Computed values

We ran r²SCAN on tetragonal TaMnGa4Al2 (space group P4/mmm) and found that its volume per atom is 15 A^3/atom.
When 2H-LiTaS2 (space group P63/mmc) is calculated with r2SCAN+rVV10, the formation energy from the elements is -1.4 eV atom⁻¹.
We ran r2SCAN+rVV10 on triclinic HgTa2S4 (space group P1) and found that its net spin moment is 0.0 μ_B/atom.
We ran r²SCAN on cubic double perovskite Sr2AlNbO6 and found that its self-trapping energy for holes is 0.22 eV and its ε_STH − ε_VBM is 1.02 eV.
We ran r²SCAN on Y2GaSbSe (space group R-3m) and found that its net spin moment is 0.0 μ_B/atom.
When monoclinic AcCu8In7O16 (space group P2/m) is calculated with HSE, the calculated band gap is 1.8 eV.
We ran r²SCAN on Sr3Au4Al4 (space group I-43m) and found that its ρ_calc is 7.46 g/cc, its energy relative to competing phases is 2 meV atom⁻¹, its crystal binding energy relative to isolated atoms is 3.73 eV atom⁻¹ and its Fermi-level density of states is 0.76 per eV per atom.
When interstitial H (H_i) in monoclinic PdIn2I8 (space group C2/m) is calculated with r2SCAN+rVV10, against HSE06's band edges, the ionisation energy of the defect's deepest level with respect to the closer band edge is 0.82 eV, the donor depth below E_c is 0.82 eV and the formation energy of interstitial H⁺ with the Fermi level at the valence band maximum is 0.36 eV.
We ran r2SCAN+U on Sr10CoFe4Mo5O30 (space group P-1) and found that its calculated band gap is 0.7 eV.
When tetragonal La2SmO4I (space group P4/mmm) is calculated with r²SCAN, the ρ_calc is 6.32 g/cc.
We ran r²SCAN on a (0001) slab of rhombohedral Zr3C2Sb2 (space group R-3m) and found that its WF is 4.9 eV.
We ran HSE06 with spin-orbit coupling on orthorhombic PbBi2S4 (space group Pnma) and found that its calculated band gap is 1.1 eV.
When cubic Sr3LaBiSe3 (space group I-43m) is calculated with r²SCAN, the formation energy from the elements is -2.1 eV atom⁻¹.
We ran r2SCAN+rVV10 on rhombohedral Bi6TeO12 (space group R-3) and found that its formation energy from the elements is -1.3 eV atom⁻¹.
When rhombohedral YPt7Si6 (space group R-3m) is calculated with r²SCAN, the calculated band gap is 0.0 eV.
We ran r²SCAN on MnAlSi (space group P4/nmm) and found that its formation energy from the elements is -0.3 eV atom⁻¹.